Calculated properties

Calculations on AuCuInNi (#216) with DFT (LDA) yield a D(E) averaged from about 0.4 eV below to about 0.4 eV above EF of 0.438 states/eV per atom.
With WC, we obtain for CoCrLi2O4 (#12) a hole effective mass mh* harmonically averaged over directions of 2.746 m₀ and a largest atomic spin magnetic moment of 2.474 μ_B.
Calculations on Hf2S2Se8Sn3 (#156) (+4.5% equibiaxial strain in (0001)) with PET-MAD-S 1.6+D3(BJ) (machine-learned potential) yield a V/N of 27 Å3/atom.
With hybrid DFT (HSE06), we obtain for ZrNbZn6 (Cmmm) (P4/mmm order) a calculated electronic band gap of 0.0 eV.